r2SCAN+SOC predicts that a strontium-on-lanthanum substitution (site 1 of 2) in monoclinic PtLa6Se5 (C2/m) (1 in 18) has an electronic DOS in a window of about ±0.4 eV centered on the Fermi energy of 0.594 states/eV per atom.
HSE06 gives a neutral vacant palladium site in tetragonal PdPt4Ru (P4/mmm) (54-atom cell) an electronic DOS in a window of about ±0.4 eV centered on the Fermi energy of 0.923 states/eV per atom.
LAK predicts that LaRhSi3 (I4mm) has an electronic DOS in a window of about ±0.4 eV centered on the Fermi energy of 0.311 states/eV per atom.
HSE06 predicts that a neutral Zr-on-Bi antisite in HfZrBi (I4mm) (27-atom cell) has an electronic DOS in a window of about ±0.4 eV centered on the Fermi energy of 0.627 states/eV per atom.
GGA-PBEsol predicts that tetragonal CuAgBa2O4 (P4/mmm) has an electronic DOS in a window of about ±0.4 eV centered on the Fermi energy of 0.309 states/eV per atom, a modulus of rigidity (Hill average) of 53.78 GPa, a modulus of elasticity (Hill average) of 137.6 GPa, an elastic stiffness coefficient c11 of 221.5 GPa, an elastic stiffness coefficient c12 of 88.15 GPa and an elastic stiffness coefficient c13 of 51.32 GPa.
LDA predicts that ScPd5As (P4/mmm) has an electronic DOS in a window of about ±0.4 eV centered on the Fermi energy of 0.254 states/eV per atom.
r²SCAN gives tetragonal RhRuBa2Ge2 (P-4m2) an electronic DOS in a window of about ±0.4 eV centered on the Fermi energy of 0.529 states/eV per atom.
GGA-PBEsol predicts that an arsenic-on-niobium substitution in A15 Nb3Te (2.08% As) has an electronic DOS in a window of about ±0.4 eV centered on the Fermi energy of 0.546 states/eV per atom.